Calculated properties

Compound  Case  Method  Remark  Result
non-crystalline SiO₂ with 4.1 surface OH groups per square nanometer  reaction [C2H2N3]* + Hf(NMe2)4 → NMe2* + [C2H2N3]Hf(NMe2)3 (Hf(NMe2)4 = tetrakis(dimethylamido)hafnium) at a full inhibitor layer of 1,2,4-triazole (bound by triazole + OH* → C2H2N3* + H2O; 3.4 per nm²), 1.45 nm² cell, gas at 10 Pa  transition-state theory on optB88-vdW//r2SCAN+rVV10  not checked against measurements; one patch of a glass that a learned potential made; the slab has a lower form; with estimated vibrations  Ea for desorption of the gaseous product (Arrhenius, 250 °C) 1.19 eV; log10[k_des(product) (s⁻¹)] at 250 °C 8.9
non-crystalline HfO₂ with 6.7 surface OH groups per square nanometer  reaction O-H* + GaMe3 → O-GaMe2* + CH4 (GaMe3 = trimethylgallium), 1.19 nm² cell, gas at 10 Pa  transition-state theory on r2SCAN+rVV10  not checked against measurements; one patch of a glass that a learned potential made  Ea for desorption of the gaseous product (Arrhenius, 250 °C) 0.11 eV; log10 of the frequency factor for desorption of the gaseous product in s⁻¹ at 250 °C 12.6; log10[k_des(product) (s⁻¹)] at 250 °C 11.6